NH3 adsorbate on Si–CH3-functionalized α-cristobalite SiO2(101) (Si–CH3: 4.9 nm⁻²) (molecular adsorbate, areal density 0.61 nm⁻²) was studied in CCSD(T)-corrected RPA+rSE//r2SCAN+rVV10 (remark: not checked against measurements), where its adsorption energy, negative when adsorption is favourable equals -0.22 eV.
Within rev-vdW-DF2//r2SCAN+rVV10, TiCl4 adsorbate on a fluorinated wz-ZnO(0001) slab with 5.6 bridging F per nm² (molecular adsorbate, areal density 0.92 nm⁻²) (remark: not checked against measurements; partly dissociated, with a bond stretched by over 18%; the slab has an unscreened polarization field; a bond of the surface opens) is found to have an adsorption energy, negative when adsorption is favourable of -1.88 eV.
Within rev-vdW-DF2//r2SCAN+rVV10, Pt(MeCp)Me3 adsorbed on hydroxylated monoclinic ZrO2(-111), with 4.5 bridging OH per nm² (molecular adsorbate, areal density 0.75 nm⁻²) (remark: not checked against measurements) is found to have an adsorption energy, negative when adsorption is favourable of -0.76 eV.
BuSH adsorbed on bare NiSi(010), in the setting Pnma, whose b is the shortest axis (molecular adsorbate, areal density 0.89 nm⁻²) was studied in vdW-DF2 (remark: not checked against measurements; the thin slab distorts; the surface is metastable, as it has a lower form; at best metastable, as a reacted form is lower in r2SCAN+rVV10), where its adsorption energy, negative when adsorption is favourable equals -0.67 eV.
W(NtBu)2(NMe2)2 adsorbed on Si0.5Ge0.5(100)-(2×1), with one Cl on each dimer atom (molecular adsorbate, areal density 0.41 nm⁻²) was studied in RPBE-D3//r2SCAN+rVV10 (remark: not checked against measurements; the gap nearly closes, so it's sensitive to the cell and method; one random arrangement of the alloy), where its adsorption energy, negative when adsorption is favourable equals -0.56 eV.
H2S adsorbed on fluorinated anatase TiO2(001), with 4.7 terminal F per nm² (molecular adsorbate, areal density 0.78 nm⁻²) was studied in ωB97M-V//r2SCAN+rVV10 (remark: not checked against measurements; the real surface's reconstruction is left out), where its adsorption energy, negative when adsorption is favourable equals -0.57 eV.
Within r2SCAN+rVV10//rev-vdW-DF2, Al(EtCp)(CH3)2 adsorbed on Al-terminated RuAl(100) (remark: the same calculation in rev-vdW-DF2 missed its lab check) is found to have a surface binding energy of the adsorbate, Eb (negative if bound) of -1.74 eV and a formation energy referenced to solid Al and gas-phase CH4 and H2 of 7.46 eV.
SiH2Cl2 adsorbate on a substrate-free MoS2 monolayer (molecular adsorbate, areal density 0.72 nm⁻²) was studied in r2SCAN+rVV10 (remark: not checked against measurements), where its adsorption energy, negative when adsorption is favourable equals -0.32 eV.
COS adsorbed on β-Si3N4(0001) with 6.0 NH2 and 6.0 NH per nm² (coverage 0.67 per nm², intact) was studied in r2SCAN+rVV10 (remark: not checked against measurements), where its adsorption energy, negative when adsorption is favourable equals -0.27 eV.
BuOH adsorbed on hydroxylated monoclinic HfO2(-111), with 2.3 terminal OH and 2.3 bridging OH per nm² (molecular adsorbate, areal density 0.76 nm⁻²) was studied in rev-vdW-DF2//r2SCAN+rVV10 (remark: not checked against measurements), where its adsorption energy, negative when adsorption is favourable equals -1.38 eV.
Within r2SCAN+rVV10//rev-vdW-DF2, WOCl2 surface species on an WSi2(112) slab (tetragonal, Si-terminated) (remark: the same calculation in rev-vdW-DF2 missed its lab check; may be bound too weakly, as this method favours another spin; some starts fell apart, so it may be short-lived) is found to have a surface binding energy of the adsorbate, Eb (negative if bound) of -4.39 eV and an E_f (vs. W(s), HCl(g), H2O(g), H2(g)) of -2.85 eV.
Within rev-vdW-DF2//r2SCAN+rVV10, SiMe3(NMe2) adsorbed on fluorinated bixbyite In2O3(111), with 3.4 bridging F per nm² (molecular adsorbate, areal density 0.56 nm⁻²) (remark: not checked against measurements) is found to have an adsorption energy, negative when adsorption is favourable of -1.08 eV.
Within RPBE-D3//r2SCAN+rVV10, SiH4/Si(100)-(2×1)-Cl (one Cl bonded to each dimer atom) (molecular adsorbate, areal density 0.85 nm⁻²) (remark: not checked against measurements) is found to have an adsorption energy, negative when adsorption is favourable of -0.14 eV.
MeOH adsorbed on bare α-Al2O3(0001) (molecular adsorbate, areal density 0.73 nm⁻²) was studied in RPA+rSE@PBEsol//r2SCAN+rVV10, where its adsorption energy, negative when adsorption is favourable equals -1.59 eV.
Within RPBE//rev-vdW-DF2, N2 on the mixed aluminum/rhodium-terminated RhAl (110) surface (remark: the same calculation in rev-vdW-DF2 missed its lab check) is found to have a surface binding energy of the adsorbate, Eb (negative if bound) of -0.16 eV and an energy of formation from NH3(g) and H2(g) of 1.45 eV.
Zr(NEtMe)4 adsorbed on a free monolayer of WSe2 (molecular adsorbate, areal density 0.66 nm⁻²) was studied in rev-vdW-DF2//r2SCAN+rVV10 (remark: not checked against measurements), where its adsorption energy, negative when adsorption is favourable equals -0.81 eV.
Within r2SCAN+rVV10, the WF6/Ge(100) adsorption system, bare p(2×2) substrate with buckled dimers (molecular adsorbate, areal density 0.78 nm⁻²) (remark: this method missed its lab check; partly dissociated, with a bond stretched by over 18%) is found to have an adsorption energy, negative when adsorption is favourable of -0.72 eV.
Rh(CH2CHCH2)3 on the (111) surface of rhodium precovered with 5.7 NH species per nm² (periodic surface cell of 1.57 square nanometres) was studied in rev-vdW-DF2 (remark: this method missed its lab check on clean surfaces), where its surface binding energy of the adsorbate, Eb (negative if bound) equals -0.73 eV.
Within rev-vdW-DF2, atomic F adsorbed on bare WC(0001), ending in W (adsorbate loading of 1.14 per nm²) (remark: the same calculation in r2SCAN+rVV10 missed its lab check) is found to have an adsorption energy, negative when adsorption is favourable of -5.26 eV and an adsorption energy referenced to half a gas-phase F2 molecule of -4.08 eV.
Within RPBE//rev-vdW-DF2, HF on the mixed aluminum/nickel-terminated NiAl (110) surface (remark: the same calculation in rev-vdW-DF2 missed its lab check) is found to have a surface binding energy of the adsorbate, Eb (negative if bound) of -0.01 eV.
HF adsorbed on Mo/Si-terminated tetragonal MoSi2(110) was studied in r2SCAN+rVV10//rev-vdW-DF2 (remark: the same calculation in rev-vdW-DF2 missed its lab check), where its surface binding energy of the adsorbate, Eb (negative if bound) equals -0.46 eV.
SiMe3(NHSiMe3) adsorbed on bare InP(110) (coverage 0.68 per nm², intact) was studied in r2SCAN+rVV10 (remark: this method missed its lab check), where its adsorption energy, negative when adsorption is favourable equals -1.03 eV.
MoCl5 on Mo(110) was studied in optB88-vdW//rev-vdW-DF2 (remark: the same calculation in rev-vdW-DF2 missed its lab check; some starts fell apart, so it may be short-lived), where its surface binding energy of the adsorbate, Eb (negative if bound) equals -6.17 eV and its formation energy referenced to solid Mo and gas-phase HCl and H2 equals -7.20 eV.
AlCl3 adsorbed on hydroxylated bixbyite Y2O3(111), with 3.1 bridging OH per nm² (coverage 0.52 per nm², intact) was studied in r2SCAN+rVV10 (remark: not checked against measurements; counts from the monomer, though the vapour can be largely dimers), where its adsorption energy, negative when adsorption is favourable equals -4.12 eV.